{"formula": "2 Fe atoms clustered on an α-cristobalite SiO2(101) surface having 4.9 single surface hydroxyls (one OH per Si) per nm²", "case": "lowest form found, unreacted with the surface", "xc": "PBEsol", "remark": "the same calculation in r2SCAN+rVV10 missed its lab check; rests on an intact structure that is metastable against reacting with the surface", "binding energy per atom relative to isolated adatoms (positive = bound) [eV]": 1.30, "ΔE for detaching one adatom to infinite separation on the surface [eV]": 2.59, "E/atom above the bulk metal [eV]": 3.59, "cohesive energy per atom of the adsorbed cluster, including its bonding to the surface, vs. free atoms (positive = bound) [eV]": 2.06}